Simulation summary

Crystal, Symmetry, System, Functional, Remark, Result
fourth transition state in the aqueous cleavage of the Si-O bond of Si(OH)2F-OSiH3 (a cluster model of SiO2) by water (helped by H3PO4), -, "3 further explicit waters, etchant at 1 mol/L, associative path; at this point: Si-O breaks", B3LYP-D4/C-PCM, -, d(Si–O) for the bond to the leaving group 2.317 Å; magnitude of the imaginary vibrational frequency 110 1/cm
amorphous InGaZnO4 of low density (5.24 g/cm³), -, "O atom (neighbours Zn at 2.00 Å (which has 4 O), In at 2.05 Å (5 O), In at 2.14 Å (5 O), Zn at 2.18 Å (4 O)), defect-free, quenched sample 8", HSE06 ΔSCF on r2SCAN geometries, not checked against measurements; a learned potential made the glass, XPS chemical shift ΔE_b of the O 1s level relative to its mean in the defect-free film -0.13 eV
wurtzite Zn0.67Mg0.33O with La on 12.5% of the cation sites and compensating vacancies on 6.25% of the cation sites, -, "stress-free, one quasi-random Zn23Mg16La6O48 cell", LDA, the same calculation in HSE06 missed its lab check, calculated electronic band gap (counting any defect levels) 1.69 eV
the gas-phase dissociative ionization e⁻ + BCl2(OH) → BCl(OH)⁺ + Cl + 2 e⁻, -, -, PBE0-D3(BJ)//ωB97X-D3(BJ), not checked against measurements, thermochemical threshold at 0 K 12.22 eV
an intermediate of the gas-phase ligand exchange MoO2Br2 + AlCl3 → MoO2BrCl + AlBrCl2, -, "singlet, with both the old and the new bonds", ωB97X-D3(BJ), -, interatomic distance R(Mo-Br) for the bond cleaved during the reaction 2.62 Å; Mayer bond order (MBO) of the Mo–Br bond cleaved during the reaction 0.65; interatomic distance R(Al-Cl) for the bond cleaved during the reaction 2.21 Å; Mayer bond order (MBO) of the Al–Cl bond cleaved during the reaction 0.75; Mo–Cl distance (bond formed in the reaction) 2.57 Å; MBO(Mo–Cl) for the bond formed during the reaction 0.54
gas-phase dissociative electron attachment e⁻ + Ge(OH)(OiPr) → Ge(OH) + OiPr⁻, -, -, ωB97M-V//ωB97X-D3(BJ), not checked against measurements, thermochemical threshold at 0 K 2.30 eV
free-standing (101) slab of tetragonal (P42/nmc) ZrO2 with 5 cation layers, -, "indexed on a 3.6 × 3.6 × 5.2 Å cell, with 1 × (3 O replaced by 2 N) on each face per 45 Å² cell", r2SCAN+rVV10, the same calculation in HSE06 missed its lab check; it may have no barrier to the lower form; only metastable; the k-mesh can miss a band edge, ionization energy (IE) from the bulk VBM to the higher of the two faces' vacuum levels 7.28 eV; ionization energy from the bulk VBM at the surface with the lower vacuum level 6.93 eV
clean RuAl(110) surface, -, "Cl atom (bonded to Nb) of intact adsorbed NbCl5, coverage 1.00 per nm²", RPBE ΔSCF on r2SCAN+rVV10 geometries, "not checked against measurements; at best metastable, as a reacted form is lower; a charge-transfer final state, so the main line may lie higher", "chemical shift ΔE_b of the Cl 2p3/2 photoelectron line against NbCl5 vapour (Cl on Nb, 2.27 Å from its non-hydrogen neighbour) once the substrate's work function before adsorption is added -4.04 eV"
Si-Si cleavage reaction between F⁻(aq) and the SiH2(OH)-SiF3 cluster model of silicon, -, "3 further explicit waters, etchant at 1 mol/L, associative path", r2SCAN-D4/SMD//B3LYP-D4, "this method missed its lab check; no saddle was found, so a constrained structure stands in for it; in ωB97M-V/SMD it lies below a neighboring minimum, so is no barrier from that side", "relative Gibbs energy of the third transition state (Si-O bond formation, 25 °C, separated reactants = 0) 13.1 kJ mol⁻¹"
reaction acac* → CH3C(CH)O* + CH3CO* on Si-terminated CoSi2(111), -, acac: acetylacetonate, r2SCAN+rVV10//rev-vdW-DF2, the same calculation in rev-vdW-DF2 missed its lab check, reaction barrier measured from the adsorbed reactant 0.60 eV
aqueous half-reaction [MoO3(OH)]⁻ + H2O + H⁺ + e⁻ ⇌ [MoO(OH)4]⁻, -, -, ωB97M-V/SMD//B3LYP-D4 with 12 explicit outer waters, the method's mean absolute error on like measurements is 0.19 V, standard-state reduction potential referenced to SHE 0.09 V
amorphous phase of In-Ga-Zn-O with 1:1:2 cation stoichiometry, -, H on metal at an O vacancy holding one H (charge +1), HSE06 on r2SCAN geometries, "such values missed their lab check, which had only other elements; a learned potential made the glass; some sites include a lasting rearrangement of the glass", average absolute value of C_Q(²H) across 17 sites 0.055 MHz; lower end of the range of ²H C_Q magnitudes at 17 sites 0.034 MHz; maximum magnitude of the ²H quadrupolar coupling constant C_Q over 17 sites 0.085 MHz; standard deviation (1σ) of the magnitude of the ²H quadrupolar coupling constant C_Q over 17 sites 0.015 MHz
"HfO2:Er (Pca2₁, 6.25% cation-site substitution, 1.56% of O sites vacant for charge balance)", -, "(111) film at -2% biaxial strain, one quasi-random Hf30Er2O63 cell, single domain, axis 1 the long one and 3 along the polarization as counted from fluorite", r2SCAN, not checked against measurements, C44 92 GPa; C55 89 GPa; C66 129 GPa
Co substituting for Si at the (011) twin boundary in C54 TiSi2, -, "one solute atom per 1.13 nm², with a the shortest axis and c the longest", PBEsol, not checked against measurements, "Rice-Wang strengthening energy per solute atom (positive = strengthening, negative = embrittling), solute in its most stable site on either fracture surface -1.29 eV"
a-Hf2Si2O5N2, -, "reaction Si-N + H2O → Si-OH + H-N of one molecule with one Si-N bond, at one 1.69 Å bond picked for a low transition state, with the attacked Si bonded to 3 O and 1 N, and the leaving N to 1 Si and 3 Hf at angles of 95°, 97° and 138° to the bond, with the molecule beside it, before it reacts", r2SCAN+rVV10, a learned potential made the glass; other bonds change too, partial charge of the attacked silicon from Bader analysis 3.18 e; Bader charge of the leaving nitrogen -1.96 e; Bader charge q of the O from the incoming molecule -1.32 e; Bader effective charge of the H atom that undergoes transfer 0.66 e
anatase polymorph of TiO2, -, "(001) film at +0.5% biaxial strain, space group I41/amd, the ideal anatase cell's axes a ≤ b, single domain at 0 K and fixed strain", PBEsol, the same calculation in r2SCAN+rVV10 missed its lab check, "large-signal ε_r (E ⊥ film plane, ±1 MV/cm) 29.4; electric-field-induced polarisation normal to the film plane at 1 MV/cm 2.52 μC cm⁻²; volumetric energy storage density (ESD) at 1 MV/cm applied across the film thickness 1.26 J/cm³"
amorphous HfO2 surface bearing 6.7 OH groups per nm², -, "MoO2Cl2 adsorbed on a full inhibitor layer of acetic acid (bound by AcOH + OH* → C2H3O2* + H2O; 6.7 per nm²), 1.19 nm² cell", transition-state theory on optB88-vdW//r2SCAN+rVV10, not checked against measurements; one patch of a glass that a learned potential made; with estimated vibrations, Arrhenius activation energy for molecular desorption (400 °C) 1.02 eV; log10(k_des/s⁻¹) for molecular desorption at 250 °C 8.0; log10(k_des/s⁻¹) for molecular desorption at 400 °C 10.3; log10(k_des/s⁻¹) for molecular desorption at 550 °C 11.6
polar dissociation of an isolated Re(OH)4 molecule to Re(OH)3⁺ and OH⁻ by electron impact, -, -, PBE0-D3(BJ)//ωB97X-D3(BJ), not checked against measurements; a ground state's spin is unsure, thermochemical threshold at 0 K 9.10 eV
HCl(ads) on clean Cu(100), -, "coverage 0.99 per nm², reacted: split into Cl (on Cu) and H (on Cu), 1 Cl-H bond opened", r2SCAN+rVV10, this method missed its lab check; other products may be lower, reactive adsorption energy relative to the gas-phase molecule (negative = exothermic) -1.88 eV
"p(2×1)-O/Mo(110) (0.5 ML, threefold hollow)", -, "C atom (in C8H8O2Ru; bonded to O and Ru) of reacted tricarbonyl(1,3-cyclohexadiene)ruthenium (split into C8H8O2Ru (on Mo and O) and CO (on Mo)), coverage 0.89 per nm²", PBEsol ΔSCF on r2SCAN+rVV10 geometries, "its lab check passed, but had no case like this; other products may be lower", "C 1s BE (vs. E_F, one-point calibration to experiment) 285.87 eV"
the gas-phase dissociation MoH(CO)3 → Mo(CO)3 + H, -, -, r2SCAN-D4//ωB97X-D3(BJ), not checked against measurements, BDE at 0 K 1.72 eV
the gas-phase dissociation In(vinyl)2 → In(vinyl) + C2H3, -, -, r2SCAN-D4//ωB97X-D3(BJ), not checked against measurements, BDE at 0 K 1.36 eV
ZrB2 (zirconium diboride), P6/mmm, "1/3[11-20](0001) slip, between atomic planes 1.78 Å apart", r2SCAN, -, magnitude of the slip displacement vector 3.167 Å
"(benzene)(1,3-cyclohexadiene)ruthenium adsorbed on Si(100)-(2×1), with one OH and one H on each dimer, and every OH on the same side of the row", -, "coverage 0.85 per nm², intact", RPBE-D3//r2SCAN+rVV10, not checked against measurements, E_ads (negative for stable adsorption) -0.73 eV
wurtzite CoO(0001) with 5.7 bridging OH per nm² (a model of cobalt's native oxide), -, "reaction EtOH → OEt* + H* (by O-H scission; EtOH = ethanol), 1.40 nm² cell", r2SCAN+rVV10, -, d(H–O) of the new bond in the product 1.03 Å; d(O–Co) of the new bond in the product 1.93 Å
clean Ir(111), -, "Cl atom (bonded to 3 Ir of the surface) of reacted Si2Cl6 (split into Cl2Si (on Ir), Cl3Si (on Ir) and Cl (on Ir)), coverage 0.98 per nm²", r2SCAN+rVV10, other products may be lower, shortest adsorbate–surface Cl–Ir distance 2.45 Å; max. Cl-Ir bond length (adsorbate-substrate) 2.53 Å; Δz above the uppermost heavy atom of the adsorbate-free surface 1.9 Å
gas-phase reaction V(OiPr)4 + H2O → V(OH)(OiPr)3 + iPrOH, -, -, ωB97M-V//PBE0-D3(BJ), not checked against measurements, enthalpy of reaction at 298 K 15.8 kJ mol⁻¹; ΔG_r at 298 K and 1 bar 4 kJ mol⁻¹; ΔG_r at 500 K and 1 bar -6 kJ mol⁻¹; ΔG_r at 700 K and 1 bar -16 kJ mol⁻¹
bcc Mo(110) / one sheet of graphene / hcp Ru(0001) junction, -, "listed from the bottom up, matched at 17:24:18 surface cells, strained by up to 2.6%, each crystal's close-packed rows turned from the last one's by 5° then 29°, taking the sheet's zigzag rows", r2SCAN+rVV10, an idealized interface; a layer is distorted or partly rebuilt, net Bader charge of the lower Mo normalized to interface area 3.2 e/nm²; net Bader charge per area of the graphene -4.5 e/nm²; net Bader charge per unit area of the upper Ru 1.3 e/nm²
gaseous tris(tert-butoxy)(hydroxy)silane (Si(OH)(OtBu)3), -, "O atom (bonded to H and Si), isolated molecule", r2SCAN+rVV10, -, r(O-H) 0.96 Å; r(O-Si) 1.64 Å
amorphous In-Zn oxide (In:Zn = 2:1), -, "In atom (bonded to 6 O; 3.48 Å from the defect) at an O vacancy holding one H (charge +1; as H on metal; the missing O was bonded to 4 In; nearest metals In at 2.1 Å, In at 2.2 Å, In at 2.6 Å, In at 3.0 Å and In at 3.5 Å)", HSE06 on r2SCAN geometries, "such values missed their lab check, which had only other elements; a learned potential made the glass; the sign means little, as η is near 1", QCC C_Q for In-115 194 MHz
"β-Si3N4(0001) (6.0 NH2/nm², 6.0 NH/nm²)", -, "surface N atom (bonded to H and Si, and to Si of the adsorbate; donating an H bond to N; level with the adsorbate-free surface's top heavy atom) beside the adsorbed product of the step N-H* + SiH2(NEt2)2 → N-SiH2(NEt2)* + HNEt2, coverage 0.67 per nm²", r2SCAN on r2SCAN+rVV10 geometries, the product may have lower forms, "N Bader charge (ground state) -2.02 e; final-state partial charge on N from Bader analysis, including the charge of the core hole -1.59 e"
rupture of the Si–O bond of the HSQ model compound SiH(OSiH3)2–OSiH3 by the combined action of HF and H3O⁺ in aqueous media, -, "3 further explicit waters, etchant at 1 mol/L, its parts already together, associative path", ωB97M-V/SMD//B3LYP-D4, this method missed its lab check; the change with temperature is unreliable, maximum Gibbs energy rise from the reactants or any minimum to a later transition state at 80 °C 86.1 kJ mol⁻¹; log10(k_Eyring/s⁻¹) per bond at 80 °C with 1 mol/L pre-associated etchant 0.1